Co2Ga3 (P-3m1) | r²SCAN+DMFT at 600 K with a fixed double counting, paramagnetic, from the conductivity under 0.5 eV | DMFT plasma frequency from the optical conductivity below 0.5 eV: 4.69 eV
hexagonal GaTi3N2 (P6_3/mmc) | r²SCAN+DMFT at 600 K with no U on the anions, paramagnetic, from the conductivity under 0.5 eV | DMFT plasma frequency from the optical conductivity below 0.5 eV: 3.67 eV